chalcopyrite cadmium silicon arsenide by DFT (PBEsol) => E_f -0.10 eV/atom; vs experiment: formation enthalpy = -74.5 kJ/mol
MnFeAl2 (P4/mmm) by MACE-MPA-0 (machine-learned potential) => E_f -0.32 eV/atom